Calculations on Hg substituting for In in AgInAsCl (space group I212121) (1 in 8) with MS2 yield a calculated ε(lowest unoccupied) − ε(highest occupied) of 0.000 eV.
Calculations on Sb replacing Se (site 1 of 2) in monoclinic HfSeS (space group No. 8) (11.1% Sb) with PBE+D3(BJ) yield a calculated ε(lowest unoccupied) − ε(highest occupied) of 0.000 eV.
With DFT-PBEsol, we obtain for a substitutional In impurity (site 1 of 2) in germanium-III (1 in 24) a calculated ε(lowest unoccupied) − ε(highest occupied) of 0.000 eV.
With DFT-r2SCAN, we obtain for Br substituting for Te (site 1 of 2) in a sheet of MoSeTe (25% Br) a calculated ε(lowest unoccupied) − ε(highest occupied) of 0.000 eV.